## tetragonal In2ZnPd3 (space group P4/mmm), (101)-oriented surface, slab thickness = 9.0 Å
hybrid DFT (HSE06) results
remark: doubtful: it includes the strain energy of another functional's geometry
surface energy: 1.3 J/m²

## tetragonal WTa2B2 (space group P4/mbm)
hybrid DFT (HSE06) results
remark: doubtful: it includes the strain energy of another functional's geometry
formation energy: -0.8 eV per atom

## monoclinic AlTlI4 (space group P21/c), neutral He in an interstitial position, 24-atom simulation cell
hybrid DFT (HSE06) results
computed widest gap near the Fermi level: 4.405 eV
computed gap between filled and empty levels: 4.405 eV

## tetragonal Cu5Ag (space group P4/mmm), (110)-oriented surface, slab thickness = 5.6 Å
BEEF-vdW results
work function: 4.8 eV

## monoclinic GaNi4Ta (space group C2/m), (010)-oriented surface, slab thickness = 11.7 Å
DFT (r2SCAN) results
work function: 4.7 eV

## monoclinic SnHfS4 (space group C2/m), Sb on the Sn site, sublattice concentration 1/6
optPBE-vdW results
remark: doubtful: it includes the strain energy of another functional's geometry
substitution energy: 0.5 eV

## NaBa4CuC2O10 (space group I-42m), neutral O interstitial, 36-atom cell, from the pure elements
DFT-PBEsol results
formation energy: 0.9 eV

## PtTe (space group R-3m), Se substituting for Te, 1 in 26
PET-OMat-S (machine-learned potential) results
remark: doubtful: it includes the strain energy of another functional's geometry
substitution energy: 0.1 eV

## rhombohedral Al3CoTa2 (space group R-3m)
hybrid DFT (HSE06) results
density of states within about 0.4 eV of the Fermi level: 0.508 states/eV per atom

## monoclinic CaOCl (space group C2/m), nanosheet, 1L nanosheet
v2-sregTM results
electron affinity: 4.1 eV

## monoclinic Pd4WHf3Si4 (space group Pm)
SevenNet-0 (machine-learned potential) results
volume: 16 Å³ per atom

## ErCo2Si2 (space group I4/mmm)
DFT-PBEsol results
spin polarisation near the Fermi level: -61.89 %
largest spin moment on one atom: 2.604 μB

## orthorhombic ordered AlP0.4Sb0.6 (space group Imm2), (100)-oriented surface, slab thickness = 6.2 Å
sX-LDA results
ionization potential: 5.5 eV

## MgCu2GeS3Se (space group Cm)
DFT (r2SCAN) results
volume: 20 Å³ per atom

## La3Pt3Ge (space group P-1), (010) surface, 10.9 Å film
r2SCAN+SOC results
remark: doubtful: it includes the strain energy of another functional's geometry
surface energy: 0.8 J/m²

## orthorhombic Cd2MgSe3 (space group Imm2), (010)-oriented surface, slab thickness = 19.2 Å
hybrid DFT (HSE06) results
electron affinity: 4.2 eV